binary-encounter-Bethe (BEB) theory on G0W0 levels//ωB97X-D3(BJ) predicts that gaseous TaHF2 (name: difluorohydridotantalum) (remark: not checked against measurements; a ground state's spin is unsure) has an electron-impact total ionization cross section (TICS) at 10 eV of 0.301 Å², an electron-impact total ionization cross section (TICS) at 12 eV of 0.694 Å², an electron-impact total ionization cross section (TICS) at 15 eV of 1.49 Å², an electron-impact total ionization cross section (TICS) at 20 eV of 3.08 Å², an electron-impact total ionization cross section (TICS) at 30 eV of 5.31 Å² and an electron-impact total ionization cross section (TICS) at 50 eV of 7.13 Å². HSE06 hybrid DFT predicts that a Tc dopant on an Al site in aluminum nitride (net spin moment: 5 μB for charge -1, 4 μB for charge -2) (remark: such barriers missed their lab check, and real ones can be far lower) has a classical e⁻ capture barrier (CCD curve crossing, q_initial = -1) of 0.02 eV and an activation barrier for capture of an electron at charge -1, Marcus model of 0.03 eV. r2SCAN+rVV10 gives hexafluoroacetylacetone (enol) adsorbed on a free monolayer of WSe2 (not dissociated, surface concentration 0.66E14 cm-2) a Q_Bader(adsorbate), net of -0.07 e and an adsorbate-induced shift of the vacuum level of 0.04 eV. ωB97M-V/SMD//B3LYP-D4 predicts that the first transition state in the aqueous cleavage of the Al-N bond of Al(OH)F(H2O)-NHAl(OH)2(H2O) (a cluster model of AlN) by HF (3 further explicit waters, etchant at 1 mol/L, a path on which the metal first binds the new group; at this point: Al-F forms) has a WBI of the Al–N bond to the leaving group of 0.48, an intrinsic atomic orbital (IAO) charge on the Al center of 1.53 e, a charge of the departing N atom in the intrinsic atomic orbital basis of -1.04 e and a Wiberg bond index of the forming Al–F bond of 0.14. r2SCAN on HSE06 geometries predicts that a N dopant on an O site next to a La-site vacancy in hexagonal lanthanum oxide in No. 164 (charge -3, spin 1/2, on the O site with 6 La at a mean 2.73 Å, about C1 symmetry, nucleus: La with 6 O at 2.28 to 2.84 Å and 1 N at 2.73 Å, 2.73 Å from the atom with the most spin, mean of 2 alike) has a net spin within the atom's Voronoi cell of -0.003 electrons. ωB97M-V/C-PCM//B3LYP-D4 gives the aqueous cleavage of the Si-O bond of Si(C(CH3)3)(OH)2-OSiH3 (a cluster model of a low-k film or a silane's monolayer) by water (helped by H3PO4) (3 additional explicit H₂O, etchant at 1 mol L⁻¹, associative reaction path) (remark: this method missed its lab check) a Gibbs free energy barrier at 25 °C (largest rise from the reactants or any preceding minimum) of 128.8 kJ mol⁻¹ and a common logarithm of the transition-state theory (TST) rate per bond per second in 1 molar etchant at 25 °C of -9.8. r2SCAN on HSE06 geometries gives a F dopant on an O site next to a La dopant on a Hf site in ordered Hf0.5Zr0.5O2 in No. 7 (polar orthorhombic phase, Hf and Zr in alternate (001) planes, charge +1, spin 1/2, on the O site with 1 Hf and 2 Zr at a mean 2.11 Å, about C1 symmetry, nucleus: O with 2 Hf at 2.03 to 2.15 Å and 1 Zr at 2.16 Å, 4.55 Å from the atom with the most spin) (remark: a lower, rearranged state exists; in a test radical the isotropic part was over 25% off the all-electron value) an isotropic hyperfine parameter a for ¹⁷O of -4.97 MHz and a ¹⁷O anisotropic hfi parameter (A∥ − a)/2 of -5.14 MHz. HSE06 on r2SCAN geometries gives a Zn atom (bonded to 4 O at 1.93 to 2.06 Å) in amorphous Ga-Zn oxide (Ga:Zn = 1:5) (defect-free, quenched sample 5) (remark: such values missed their lab check; a learned potential made the glass) a ⁶⁷Zn NQCC (C_Q) of 14.0 MHz. RPBE on r2SCAN+rVV10 geometries gives one Ca atom on a free-standing graphene membrane with a F-terminated nanopore made by removing one six-membered ring, with 6 rim atoms bearing one F each (remark: the same calculation in r2SCAN+rVV10 missed its lab check; a lower state that displaces an atom of the sheet isn't counted) an E_sheet + E_free atom − E_sheet+atom at the most stable site of 1.00 eV and an energy at the most stable site relative to an adatom on the pristine sheet of -0.64 eV. r2SCAN+rVV10 gives one H2O molecule in a-As2Se3 (at the transition state in the bottleneck of one simulation cell, centered 2.18 Å from the nearest atom of the unperturbed glass, shortest contact H···Se 2.28 Å) (remark: a learned potential made the glass) an ω_harm of the guest (highest mode, fixed host) of 3720 1/cm, an ω_harm of the guest (2nd highest mode, fixed host) of 3510 1/cm, a rigid-host harmonic frequency ω of guest mode 3 (in descending order of frequency) of 1570 1/cm, a 4th highest guest harmonic frequency in the frozen-host approximation of 540 1/cm, a 5th highest guest harmonic frequency in the frozen-host approximation of 330 1/cm and a 6th highest guest harmonic frequency in the frozen-host approximation of 260 1/cm. r2SCAN meta-GGA predicts that an O dopant on an As site next to a Si dopant on an As site in gallium arsenide (charge 0, Cs symmetry, atom: the defect's Si, with 4 Ga as neighbours) has an ω_E (stiffest axis, all other atoms clamped) of 375 1/cm, a middle principal Einstein frequency of the atom with the rest of the lattice held fixed of 364 1/cm and a single-atom vibrational frequency in the softest direction with all other atoms frozen of 310 1/cm. r2SCAN meta-GGA predicts that an extra Ir atom in amorphous MgSiO3 (Fermi level at mid-gap) (remark: not checked against measurements; a learned potential made the glass) has an equilibrium charge state of 0.00 e. LAK on r2SCAN geometries predicts that an In atom (bonded to 5 O; to 6 O without the defect; 3.39 Å from the defect) at interstitial H (charge +1; as a hydroxyl; nearest metals In at 2.6 Å, Zn at 2.7 Å, In at 2.8 Å, In at 2.8 Å and Ga at 2.9 Å) in a-In–Ga–Zn–O with cation ratio In:Ga:Zn = 5:1:6 (remark: such values missed their lab check, which had only other elements; a learned potential made the glass) has a C_Q(¹¹⁵In) of 213 MHz. HSE06 hybrid DFT gives Ca-W co-doped m-HfO2 (P21/c), 3.12 cat% Ca and 3.12 cat% W (zero stress, one Hf30CaWO64 special quasirandom structure (SQS)) (remark: not checked against measurements) a short lattice constant of the pseudocubic cell of 5.133 Å, a median of the three pseudocubic lattice parameters of 5.176 Å and a long-axis lattice parameter of the pseudocubic cell of 5.306 Å. LAK on r2SCAN geometries gives an O atom (bonded to 4 Zn; 3.98 Å from the defect) at interstitial H (charge -1; as a hydroxyl; nearest metals Zn at 2.5 Å, Zn at 2.5 Å, Zn at 2.6 Å, Zn at 2.7 Å and In at 2.9 Å) in amorphous ternary oxide containing indium and zinc in a mole ratio of 1 to 5 (remark: such values missed their lab check; a learned potential made the glass; it may ionize in a larger cell; metals trap two of the electrons, and in HSE06 such forms are almost never as stable as charge +1; includes a lasting rearrangement of the glass) a C_Q (e²qQ/h) of ¹⁷O of -1.67 MHz. DFT-LDA predicts that Hf0.5Zr0.5O2 (polar orthorhombic, No. 29) doped with Y and W on 6.25% and 3.12% of the cation sites respectively (unstressed, one Zr15Hf14Y2WO64 SQS, uniform polarization inversion, polar → tetragonal → reversed polar) (remark: the same calculation in r2SCAN+rVV10 missed its lab check; real films switch at far lower fields) has an intrinsic E_c from the steepest slope of the path (forward) of 13.3 MV/cm and an E_c,int from the path's maximum slope, backward direction of 12.5 MV/cm. PBEsol ΔSCF on r2SCAN+rVV10 geometries predicts that an N atom (in C11H24N3Zr; bonded to H, 2 C and Zr) of reacted ZrCp(NMe2)3 (turned into C11H24N3Zr (with H from the slab, on O)) on Si0.5Ge0.5(100) surface with OH bound to the Si atom and H to the Ge atom of each dimer, on alternating sides of the row (adsorbed at a surface density of 0.82 × 10¹⁴ per cm²) (remark: not checked against measurements; one random arrangement of the alloy; other products may be lower) has a N 1s chemical shift relative to N bonded to 2 C and Zr in gaseous cyclopentadienyltris(dimethylamido)zirconium, averaged over 3 such atoms of 1.48 eV. r2SCAN+rVV10 predicts that a Fe monomer on Ta(110) (remark: functionals disagree on its spin) has a nearest-neighbor Ta distance at the saddle point of the minimum-barrier hop of 2.46 Å, a perpendicular height at the transition state for the most favourable hop, referenced to the clean surface's highest atom of 1.90 Å, a net Bader charge at the saddle point of the lowest-energy hopping path of -0.27 e and a magnitude of the adatom's Hirshfeld spin moment at the transition state of the lowest-barrier hop of 2.93 μ_B. HSE06 hybrid DFT predicts that substitutional Bi next to substitutional C in silicon (charge 0, spin 1/2, about C3v symmetry, nucleus: Si with 4 Si at 2.35 to 2.36 Å, 5.6 Å from the atom with the most spin, mean of 3 alike) has a net spin within the atom's Voronoi cell of 0.009 electrons, a s-orbital spin population in the atom's PAW sphere of 0.002 electrons and a net p-electron spin within the atom's projector augmented-wave sphere of 0.002 electrons. HSE06 hybrid DFT gives C_i near the SiO2/4H-SiC(1-100) interface (1.0 Å from interface 1 on the a-SiO2 side, q = +2: 1 C + 1 O neighbours, q = -2: 1 O neighbours) (remark: one site in one model; includes a wider rearrangement of the stack; its rebonding leaves an atom further out short of a bond; this method missed its lab check) a fixed-geometry 0 → -1 level above the valence-band edge of 4H-SiC of 3.69 eV, an ionic relaxation energy in charge state -1 after a vertical transition from charge state 0 of 0.92 eV, a fixed-geometry -1 → 0 level above the valence-band edge of 4H-SiC of 1.26 eV, an ionic relaxation energy in charge state 0 after a vertical transition from charge state -1 of 1.52 eV and a ΔQ = (Σ m_i ΔR_i²)^½ between charge states 0 and -1 of 2.0 amu^½ Å. HSE06-D3//r2SCAN+rVV10 predicts that pyridine adsorbed on β-Si3N4(0001) with 6.0 Si-H and 6.0 NH per nm² (not dissociated, surface concentration 0.67E14 cm-2) (remark: not checked against measurements) has an adsorption energy (negative if bound) of -0.58 eV. r2SCAN meta-GGA gives an H atom (neighbours Ga at 1.59 Å (which has 4 O); nearest O at 2.40 and 2.61 Å) at an O vacancy holding one H (charge -1; as H on metal; the missing O was bonded to 3 Ga; nearest metals Ga at 1.4 Å, Ga at 1.5 Å, Ga at 2.6 Å, Ga at 2.8 Å and Ga at 3.4 Å) in amorphous Ga2O3 (remark: such values missed their lab check, which had only other elements; a learned potential made the glass; the structure isn't a minimum in HSE06; metals trap two of the electrons) a quadrupolar coupling C_Q(²H) of 0.066 MHz and a quadrupolar asymmetry parameter η_Q of 0.06. r2SCAN molecular dynamics gives one impact of a neutral 50 eV Ar atom on monolayer MoS2 (approach at 75° from perpendicular, extrapolated incoming path passing two first-layer S atoms at 1.74 and 1.81 Å, target temperature 0 K) (remark: not checked against measurements; one trajectory, not a mean) an off-normal exit angle of the reflected Ar projectile of 76 ° and an angular deflection of the scattered argon from its initial direction of 29 °. ωB97X-D3(BJ) predicts that the product complex of the gas-phase ligand exchange Mo((CH3)3CN)2Cl2 + AlH3 → MoH((CH3)3CN)2Cl + AlH2Cl (multiplicity: singlet) has a Mo–Cl distance (bond broken in the reaction) of 4.18 Å, a MBO(Mo–Cl) for the bond broken during the reaction of 0.02, an Al–H distance (bond broken in the reaction) of 3.17 Å, a MBO(Al–H) for the bond broken during the reaction of 0.00, a d(Mo–H) for the bond formed by the reaction of 1.69 Å and a Mayer bond order of the new Mo–H bond made by the reaction of 0.93.